First-principles data

| Compound | System | Theory | Remark | Result |
|---|---|---|---|---|
| conversion of [TaOCl(OH)3(H2O)]⁻ to [TaCl2(OH)4]⁻ in water that consumes one Cl⁻ and one H⁺ and releases one H2O | - | r2SCAN-D4/SMD//B3LYP-D4 with 12 explicit outer waters | not checked against measurements, and ωB97M-V/SMD's mean absolute error on binding constants is 1.8 log units | base-10 logarithm of the equilibrium constant at 25 °C -3.4 |
| Mg + Ge system (two neutral atoms in free space) | lowest electronic state found, relative to the separate atoms | scalar-relativistic PBE0 | not checked against measurements | two-body interaction energy at 0.2 Å separation 7347.4 eV; two-body interaction energy at 0.25 Å separation 4647.2 eV; two-body interaction energy at 0.3 Å separation 3041.8 eV; two-body interaction energy at 0.35 Å separation 2061.9 eV; two-body interaction energy at 0.4 Å separation 1439.3 eV; two-body interaction energy at 0.45 Å separation 1034.9 eV |